DFT results

[SCAN] GaAl4P5 [R3m], (11-20) surface, 5.8 Å film: valence band maximum below the vacuum level = 5.8 eV
[PBE+D3(BJ)] MoWTe4 [C2/m], two-dimensional structure, 1-layer: valence band maximum below the vacuum level = 4.7 eV
[GGA-PBEsol] AlInO3 [Cc], (010) surface, film 6.1 angstroms in thickness: valence band maximum below the vacuum level = 6.5 eV
[GGA-PBEsol] Ga3P2As [Cm], (010) surface, film 11.7 angstroms in thickness: valence band maximum below the vacuum level = 5.2 eV
[DFT-LDA] AlTaO4 [I41md], (110) surface, 4.6 Å film: valence band maximum below the vacuum level = 8.3 eV
[GGA-PBEsol] Pb2CdS2Se [P-3m1], (10-10) surface, 14.2 Å film: valence band maximum below the vacuum level = 4.8 eV
[GGA-PBE] LaRbO2 [R-3m], (11-20) surface, film 7.5 angstroms in thickness: valence band maximum below the vacuum level = 3.2 eV
[GGA-PBEsol] AlGaPSb [R3m], (11-20) surface, film 4.1 angstroms in thickness: valence band maximum below the vacuum level = 4.9 eV
[GGA-PBE] NbN [I41md], (110) surface, 5.1 Å film: valence band maximum below the vacuum level = 2.6 eV
[DFT-LDA] 2H-MoTe2 [P63/mmc], two-dimensional structure, 1-layer: valence band maximum below the vacuum level = 5.1 eV [experiment: MoTe2 (P63/mmc): ionisation energy = 4.9 eV ((0001) face, photoemission)]
[r2SCAN+D3(BJ)-ATM] In2Cu3ScO6 [C2/m], (010) surface, film 14.8 angstroms in thickness: valence band maximum below the vacuum level = 4.3 eV
[GGA-PBEsol] BiTlSeTe [R3m], (11-20) surface, film 8.7 angstroms in thickness: valence band maximum below the vacuum level = 4.6 eV
[GGA-PBE] Ta2MgO6 [P42/mnm], (001) surface, film 9.2 angstroms in thickness: valence band maximum below the vacuum level = 7.6 eV
[RPBE] rutile HfO2, (001) surface, film 6.4 angstroms in thickness: valence band maximum below the vacuum level = 6.1 eV
[DFT-LDA] InN [F-43m], (110) surface, 5.3 Å film: valence band maximum below the vacuum level = 5.5 eV
[LDA+U] FeO [P42/mmc], (101) surface, film 4.9 angstroms in thickness (remark: not the ground state; doubtful): valence band maximum below the vacuum level = 5.1 eV
[GGA-PBE] B2AlN3 [I-4m2], (100) surface, film 8.2 angstroms in thickness: valence band maximum below the vacuum level = 5.4 eV
[LAK] AlN [Fm-3m], (110) surface, film 4.3 angstroms in thickness: valence band maximum below the vacuum level = 4.4 eV [experiment: AlN (P63mc): ionisation energy = 9.5 eV (air-exposed epitaxial film, unchanged after sputter and anneal, synchrotron ARUPS)]
[GGA-PBEsol] BiBe2I [P3m1], (11-20) surface, film 8.2 angstroms in thickness (remark: doubtful: the cells may differ in a second way, such as a distortion that only some of them made, so their differences needn't come from the stated change): valence band maximum below the vacuum level = 4.2 eV
[HSE] BN, sheet: valence band maximum below the vacuum level = 6.6 eV
[optB88-vdW] Zn2MgS3 [Cm], (010) surface, film 5.7 angstroms in thickness: valence band maximum below the vacuum level = 5.9 eV
[GGA-PBEsol] 3C-SiC [F-43m], (110) surface, d_slab = 6.2 Å, hydrogen termination: valence band maximum below the vacuum level = 5.2 eV
[WC] GeSiO4 [Cmmm], (100) surface, 15.3 Å film: valence band maximum below the vacuum level = 8.0 eV
[AM05] SnGe [F-43m], (110) surface, d_slab = 11.0 Å, hydrogen termination: valence band maximum below the vacuum level = 4.3 eV
[r2SCAN+D3(BJ)] γ-GaSe [R3m], sheet, 1 layer: valence band maximum below the vacuum level = 6.1 eV [experiment: GaSe (phase not stated): ionisation energy = 5.4 eV]
[GGA-PBE] Be2CaCS [P3m1], (11-20) surface, film 5.1 angstroms in thickness: valence band maximum below the vacuum level = 3.3 eV
[GGA-PBEsol] R8 Si [R-3], (10-11) surface, 19.8 Å film, hydrogen-capped: valence band maximum below the vacuum level = 4.1 eV
[GGA-PBE] β-Si3N4, (0001) surface, film 5.9 angstroms in thickness: valence band maximum below the vacuum level = 6.1 eV
[optB88-vdW] In3Se2S [Cm], sheet, 1 layer (remark: doubtful): valence band maximum below the vacuum level = 6.3 eV
[revPBE+D3(BJ)] Al3In2P3As2 [R3m], (11-20) surface, film 8.1 angstroms in thickness: valence band maximum below the vacuum level = 5.3 eV
[r²SCAN] SnPb2S2Se [P3m1], (11-20) surface, film 6.4 angstroms in thickness: valence band maximum below the vacuum level = 4.5 eV
[DFT-LDA] SnGe4Se2Te3 [Cm], (010) surface, film 8.2 angstroms in thickness: valence band maximum below the vacuum level = 4.9 eV